1. CsTbS2 (space group P63/mmc): r2SCAN (remark: 4f moments left out) net moment 0.00 μB per atom
2. Pd3Bi (space group Pmma): r2SCAN net moment 0.00 μB per atom
3. ZrSe3 (zirconium triselenide) (space group P21/m): vdW-DF-cx net moment 0.00 μB per atom
4. Ti6Fe7Al16 (space group Fm-3m): r2SCAN net moment 0.12 μB per atom
5. UAl5 (space group Cmmm): r2SCAN net moment 0.00 μB per atom
6. LiSn2P2 (space group R-3m): vdW-DF3-opt2 net moment 0.00 μB per atom
7. 1T-niobium ditelluride: rev-vdW-DF2 net moment 0.00 μB per atom
8. Al4SnSb2Te (space group I-42m): r2SCAN+rVV10 net moment 0.00 μB per atom
9. CaLa2Sb2 (space group P4/mbm): r2SCAN net moment 0.00 μB per atom
10. Ni15O16 (space group R-3m): r2SCAN (remark: the magnetic order is undecided) net moment 0.00 μB per atom
11. SrSn (space group Cmcm): r2SCAN net moment 0.00 μB per atom
12. MgZrO3 (magnesium zirconate) (space group R3c): HSE06 net moment 0.00 μB per atom
13. BiFeO (space group P2/c): r2SCAN+rVV10 net moment 0.00 μB per atom
14. Lu8Bi7VO32 (space group C2): r2SCANh net moment 0.00 μB per atom
15. KAu2Bi4 (space group P42/mnm): r2SCAN+rVV10 net moment 0.00 μB per atom
16. Hg2Cd2ZnTe5 (space group C2): r2SCAN+rVV10 net moment 0.00 μB per atom
17. La5Mn5O16 (space group P1): r2SCAN net moment 0.69 μB per atom
18. Ge2BSb (space group I-42d): r2SCAN net moment 0.00 μB per atom
19. MgInGaO4 (space group R3m): r2SCAN net moment 0.00 μB per atom
20. NaMgN (space group P4/nmm): r2SCAN net moment 0.00 μB per atom
21. SrIn2Se2S2 (space group Cccm): r2SCAN+rVV10 net moment 0.00 μB per atom
22. Zr5As2Te4 (space group R-3m): r2SCAN net moment 0.00 μB per atom
23. Ca2NiGe2 (space group C2/m): PBEsol net moment 0.00 μB per atom
24. MgPdGa (space group Pnma): r2SCAN net moment 0.00 μB per atom
25. scandium aluminate perovskite (space group Pnma): HSE06 net moment 0.00 μB per atom
26. Pd2Ga (space group Pnma): r2SCAN net moment 0.00 μB per atom
27. BaZn2O3 (space group Immm): HSEsol net moment 0.00 μB per atom
28. Bi8Cd16Sb7PO48 (space group R3): r2SCANh net moment 0.00 μB per atom
29. SnAs3 (space group R-3m): r2SCAN net moment 0.00 μB per atom
30. BiCu3Se4 (space group I-42m): HSE06 net moment 0.00 μB per atom
31. SrMg5P4 (space group P-3m1): HSE06 net moment 0.00 μB per atom
32. orthorhombic perovskite calcium titanium oxide: r2SCAN+U+rVV10 net moment 0.00 μB per atom